Formula	Symmetry	Case	Theory	Remark	Result
amorphous-phase SiO2, θ(F) = 4.1 nm⁻²	-	ligand transfer F* + AlCl2(CH3) → Cl* + AlFCl(CH3), which hands Cl to a top Si atom (originally bonded to 3 O and 1 F), 1.45 nm² cell	r²SCAN+rVV10	this method missed its lab check on barriers; a higher saddle may lie on the way; one patch of a glass that a learned potential made; the surface is metastable, as it has a lower form	activation energy from the adsorbed state 1.02 eV; transition-state energy relative to the separated reactants 0.17 eV; reverse activation barrier relative to the adsorbed products 0.93 eV; overall barrier height with desorption, max(Ej − Ei) for state j after state i 1.19 eV
clean Ge(100)-p(2×2) with buckled dimers	-	Hf atom (bonded to 4 N, and to 2 Ge of the surface) of intact adsorbed Hf(NMe2)4, coverage 0.78 per nm²	HSE06 ΔSCF on r²SCAN+rVV10 geometries	not checked against measurements; less sure, as electrons probably drifted into a level that the hole pulls down; less sure for a transition metal in a compound	ΔEb(Hf 4f7/2) with respect to Hf with 4 N nearest neighbors in gaseous Hf[N(CH3)2]4 0.81 eV
amorphous HfO2 with 6.7 F per nm²	-	B atom (bonded to 3 Cl, and to O of the surface) of intact adsorbed BCl3, coverage 0.84 per nm²	HSE06 ΔSCF on r²SCAN+rVV10 geometries	its lab check passed, but had no case like this; one small patch, and a learned potential made the glass; the surface is metastable, as it has a lower form	B 1s binding energy (referenced to the vacuum level of the adsorbate-free surface, calibrated to one measured line) 198.53 eV
titanium in place of silicon close to where SiO2 meets the polar surfaces of the 4H polytype of SiC	-	1.3 Å into the 4H-SiC from interface 2, the C face, (000-1), of 4H-SiC against SiO2, at a site bonded to 4 C	HISS	one site in one model; includes a wider rearrangement of the stack; not converged with the cell's size; its depth differs with its charge	effective U for charge state -2 1.45 eV
a Ge dangling bond (backed by three Ge) near the interface of SiO2 on Ge(001)	-	1.0 Å into the Ge from interface 2	TASK	one site in one model; shallow levels aren't counted	stable charge state throughout the Ge band gap -1 e
aqueous cleavage of the Ge-H bond of GeH2(GeH3)-H (a cluster model of germanium) by HF with H3O⁺	-	3 further explicit waters, etchant at 1 mol/L, its parts already together, direct path with no adduct	ωB97M-V/SMD//B3LYP-D4	this method missed its lab check; ωB97M-V's barriers for Ge and SiGe are far above those from measured etch rates	ΔG‡ component at 25 °C from the electronic energy in vacuum 77.8 kJ mol⁻¹; continuum solvation component of the Gibbs free energy barrier at 25 °C 7.6 kJ mol⁻¹; contribution of the zero-point energy change to the free energy of activation at 25 °C 0.2 kJ mol⁻¹; thermal enthalpy contribution to ΔG‡ at 25 °C 1.9 kJ mol⁻¹; entropic contribution (−TΔS‡) to the Gibbs free energy of activation at 25 °C 47.0 kJ mol⁻¹
a-Si3N4 with F and NH after structural rearrangement	-	one impact of a neutral 25 eV Br atom, incident along the normal, aimed at a point 0.1 Å from the highest Si atom, on a line that passes 0.69 Å from F 0.6 Å above the top and 0.10 Å from Si 0.8 Å below the top, slab at 0 K, at the moment of the greatest force on the projectile	RPBE on r²SCAN geometries	not checked against measurements; one trajectory, not a mean; a learned potential made the glass	system potential energy measured from that of the unperturbed target and the free projectile 5.38 eV
rutile SnO2	P42/mnm, #136	Cr replacing Sn, charge +1, spin 1/2, about D2h symmetry, nucleus: Cr with 6 O at 1.89 to 1.90 Å, part of the defect and with the most spin	PBEsol on HSE06 geometries	the ground state is unsure	integrated spin magnetization in the atom's Voronoi volume 1.111 electrons
4H-SiC	-	H–Be defect pair (H_i–Be_Si), 4H polytype, charge 0, spin 1/2, on the quasi-cubic site of Si, about C1 symmetry, nucleus: Si with 4 C at 1.86 to 1.90 Å, 1.86 Å from the atom with the most spin	DD-PBE0 on HSE06 geometries	-	integrated spin magnetization in the atom's Voronoi volume 0.001 electrons
iPr-amd adsorbed on Al-terminated Ni2Al3(10-11)	-	iPr-amd: N,N'-diisopropylacetamidinate	r²SCAN+rVV10//rev-vdW-DF2	the same calculation in rev-vdW-DF2 missed its lab check	formation energy relative to CH4(g), NH3(g) and H2(g) 5.02 eV
amorphous oxide with a metal composition of In:Ga:Zn = 2:3:1	-	Ga atom (bonded to 4 O at 1.81 to 1.90 Å), defect-free, quenched sample 7	HSE06 on r²SCAN geometries	such values missed their lab check; a learned potential made the glass	quadrupole interaction constant C_Q of the ⁷¹Ga nucleus -21.6 MHz
SiBrI_ad → SiI_ad + Br_ad on the (010) facet of ScSi terminated by both Sc and Si (axis lengths c < a < b)	-	-	r²SCAN+rVV10//rev-vdW-DF2	the same calculation in rev-vdW-DF2 missed its lab check; no saddle was found on the path; further bonds break past the saddle	energy barrier of the proposed pathway from the adsorbed reactant 0.20 eV
polar orthorhombic (Pca21) HfO2 with Er on 6.25% of the cation sites and compensating vacancies on 1.56% of the O sites	-	(111) film at -2% biaxial strain, one quasi-random Hf30Er2O63 cell, uniform polarization reversal with oxygen crossing the cation planes, through Pbcm	r²SCAN+rVV10	4f levels left out	transition-state volume per cation 32.17 Å^3; calculated band gap (at the transition state) 3.7 eV
[Cr(C3H4N2)(H2O)5]³⁺(aq) + C3H4N2(aq) ⇌ [Cr(C3H4N2)2(H2O)4]³⁺(aq) + H2O	-	ligand, in any protonation state: pyrazole	ωB97M-V/SMD//B3LYP-D4 with no outer waters	this method missed its lab check; the method's mean absolute error on like measurements is 9.3 log units	log10 of the stability constant at 25 °C 3.7; standard free energy of reaction (ΔG°_r, 25 °C) -20.9 kJ mol⁻¹
bilayer of GaSe-type Ga2SSe (Se-Ga-Ga-S from the bottom) on ZrS2 in AbC BccB stacking	-	sites lettered from the bottom, anions in capitals, strained to a common lattice	rev-vdW-DF2	not checked against measurements; sensitive to the choice of valence shells	energy relative to AbC AbbA stacking 16.66 meV per unit cell; perpendicular distance between facing atomic planes of neighbouring layers 3.146 angstrom
O interstitial in amorphous In-Ga-Zn-O (In:Ga:Zn = 1:3:6)	-	at a site where it rests at charge 0 as a peroxide ion, with O bonded to Ga at 1.92 Å, Zn at 2.02 Å, and O bonded to Zn at 2.05 Å, Zn at 2.06 Å, In at 2.65 Å, Fermi level at the conduction band minimum, against ½O2	HSE	a learned potential made the glass; not checked against measurements, and a related check on crystals missed; one site in one model; a lower form exists	defect formation energy E^f[X^q] for q = -2 -1.14 eV
In3AlAs4	P-43m	Pb on In's site, an ordered alloy	DD-RSH-CAM + a hydrogenic model with r²SCAN's band mass	spin-orbit coupling matters here, and is left out; this method missed its lab check	(+1/0) defect level above the top of the valence band 1.15 eV; donor ionization energy (+1/0) 0.00 eV
reaction Mo((CH3)3CN)2(N(CH3)2)2* → Mo((CH3)3CN)(N(CH3)2)2* + (CH3)3CN* on Si-terminated tetragonal MoSi2(112) precovered with 2.4 N(CH3)2 per nm²	-	1.65 nm² cell	optB88-vdW//rev-vdW-DF2	the same calculation in rev-vdW-DF2 missed its lab check on clean surfaces' barriers; the surface itself rearranges; the layer rearranges into a higher form than its reference, and a lower one may exist	activation barrier relative to the adsorbed reactant 1.97 eV; transition-state energy referenced to the vapor-phase reactant -0.50 eV
gaseous Hf(SiH3)(NMe2)3⁻	-	doublet, anion of: tris(dimethylamido)(silyl)hafnium	ωB97X-D3(BJ)	the ion is at best metastable	lowest Hirshfeld spin population of any NMe2 ligand 0.04; highest Hirshfeld spin population ρ_spin on a single NMe₂ ligand 0.07
Cu substituting for Mo at the coincidence interface of tetragonal MoSi2(110) with Ta-terminated WC-type TaN(0001)	-	one solute atom per 0.71 nm², matched at 4:9 surface cells, rotated by 0.1°, TaN strained by 2.8% and 2.5%	RPBE	not checked against measurements; an idealized interface, with no sites tried inside the TaN	ΔE_seg for the lowest-energy segregation site, bulk MoSi2 substitutional reference (negative = attractive) -2.11 eV
cubic Y2O3	Ia-3, #206	Si–N defect pair (Si_Y–N_O), charge +4, C1 symmetry, local vibrational mode: the 4th highest of 6	r²SCAN	its lab check passed, but had no case like this	harmonic vibrational frequency 839 cm⁻¹; harmonic frequency with the defect's ²⁸Si replaced by ³⁰Si 835 cm⁻¹; harmonic wavenumber after ¹⁴N → ¹⁵N isotopic substitution at the defect N atom 837 cm⁻¹; harmonic wavenumber after ¹⁶O → ¹⁸O isotopic substitution of one oxygen atom 1.65 Å from the defect's silicon 815 cm⁻¹
ZnTe	F-43m	vacancy of Te, net spin 0 μB at charge +2 and 1 μB at charge +1	HSE06 + one-dimensional multiphonon theory	one charge is never the lowest (negative U); one vibration describes it poorly; such values missed their lab check badly, and real capture can be far faster	direct nonradiative multiphonon hole capture cross section at room temperature, initial charge state +1 5.9e-18 cm²; direct nonradiative multiphonon hole capture cross section at T = 150 K, initial charge state +1 1.2e-19 cm²; direct nonradiative multiphonon hole capture cross section at T = 450 K, initial charge state +1 2.4e-17 cm²; nonradiative hole capture coefficient at room temperature, direct multiphonon emission, for a centre initially in charge state +1 8.1e-11 cm³/s; activation energy of the hole capture cross section near 300 K for charge state +1 0.11 eV
cubic Hf1 N1	Fm-3m, #225	vacancy-mediated migration of Sb, on Hf's site, paired with a vacancy of Hf	PBEsol on r²SCAN geometries	not checked against measurements; activation energies built on it missed their lab check	Em (3D) 4.64 eV; E_saddle,max (solute hops) − E_min (solute–vacancy pair) 4.99 eV
six-coordinate site of α-AlF3(01-12)	-	reaction Al(PMe3)* + PMe3(g) → Al(PMe3)2* at a top Al atom (originally bonded to 6 F), 1.92 nm² cell	HSE06-D3(BJ)//r²SCAN+rVV10	not checked against measurements; a state may be metastable	energy of reaction for ligand uptake 0.64 eV
clean (2×2)-reconstructed InP(111)A surface	-	reaction AsH3(g) → AsH2* + H* (dissociative adsorption; AsH2 goes to the In atom and H to the P atom) at two bonded surface atoms (bare In and bare P), 1.80 nm² cell	r²SCAN+rVV10	-	change in activation energy on including ZPE, with the adsorbed state as the initial state -0.09 eV; zero-point vibrational energy (ZPVE) correction to the TS energy, relative to the separated reactants -0.05 eV; ZPE(adsorbed state before reaction) − ZPE(separated reactants) 0.04 eV; zero-point energy correction to the reaction energy from the separated reactants to the product 0.04 eV
ordered Hf0.5Zr0.5O2	P21, #4	Pt replacing Zr, an ordered alloy, with the pure elements as reservoirs	HSE	a hybrid suits this metal reservoir poorly; not checked against measurements	ΔEf(q = -2) with the Fermi energy at the VBM 16.37 eV; ΔEf(q = -4) with the Fermi energy at the VBM 24.71 eV
SiH3CH3/CoSi2(110) with mixed Co/Si termination	-	-	rev-vdW-DF2	this method missed its lab check; some starts fell apart, so it may be short-lived	adsorption energy E_ads (negative = bound) -0.30 eV; formation energy relative to CH4(g), SiH4(g) and H2(g) -0.06 eV
near-interface Si dangling bond with three Si back-bonds at HfO2/Si(001)	-	0.6 Å into the Si from interface 1, the upper (001) face of Si against HfO2, total charge 0, reaction: Si• + HF → Si-F + H	r²SCAN+rVV10	one path at one site in one model; an end point may not be fully relaxed; not checked against measurements	ΔE(∞), reactants and products each at infinite separation 0.46 eV
amorphous Al2O3 capped with amorphous HfO2	-	O atom (bonded to 1 H at 1.01 Å, 1 Al at 1.88 Å and 2 Hf at 2.33 to 2.47 Å; bonded to the added H; 1.1 Å into the amorphous HfO2 from the interface) at interstitial H (charge +1; 0.7 Å into the amorphous HfO2 from the interface) in a stack	r²SCAN ΔSCF on HSE06 geometries	atoms' shifts narrowly missed their lab check; one small model of the interface; includes a wider rearrangement of the stack	O 1s BE shift (reference: mean peak position inside the amorphous HfO2, defect absent) 2.03 eV
Pt(111), with a quarter layer of O in fcc hollows (2×2)	-	recoil ejection of O from the surface, kick along the outward normal to the O atom, which has 3 O-Pt bonds to the surface and is outermost, 1.07 nm² cell at 0 K, one trajectory after a recoil of 4.428 eV	r²SCAN molecular dynamics	-	rise in potential energy 7.76 fs into the simulation 1.33 eV; rise in potential energy 18.26 fs into the simulation 3.07 eV; rise in potential energy 34.55 fs into the simulation 3.68 eV; rise in potential energy 55.55 fs into the simulation 3.82 eV
the reaction Ru(hfac)2(CO)2* + O* → Ru(hfac)(CO)2* + CF3C(O)2CHC(CF3)O* on Ru(0001) precovered with 5.0 O per nm²	-	1.59 nm² cell, hfac: hexafluoroacetylacetonate	harmonic transition-state theory on RPBE//rev-vdW-DF2	only an estimate, as no saddle converged; may be too fast, as any rise to the separated fragments isn't counted	log₁₀(k1/s⁻¹), forward step, per site with θ = 1 for each adsorbed reactant, T = 200 °C -4.2; log₁₀(k1/s⁻¹), forward step, per site with θ = 1 for each adsorbed reactant, T = 300 °C -1.1; log₁₀(k1/s⁻¹), forward step, per site with θ = 1 for each adsorbed reactant, T = 400 °C 1.1
wurtzite AlN(0001) sandwiched between short-circuited Ru(0001) electrodes	-	8 cation planes thick, hcp Ru strained to fit the film, abrupt single-domain model, with 1/3 N added for each outermost cation at its top interface, at the bottom electrode	LDA on r²SCAN+rVV10 geometries	the same calculation in r2SCAN+rVV10 missed its lab check; includes any change in the interface's bonding	change in the interfacial barrier EC − EF on ferroelectric switching (P away from minus toward the electrode) -0.11 eV